First-principles data

Pt2Cd3InZn2 in I4mm | DFT-PBE (remark: doubtful: it includes the strain energy of another functional's geometry) | mixing energy relative to PtCd2Zn and PtIn2Zn in the P4/mmm structure -29.09 meV/atom
PtCdInZn in P4mm | DFT-PBE (remark: doubtful: it includes the strain energy of another functional's geometry) | mixing energy relative to PtCd2Zn and PtIn2Zn in the P4/mmm structure -50.17 meV/atom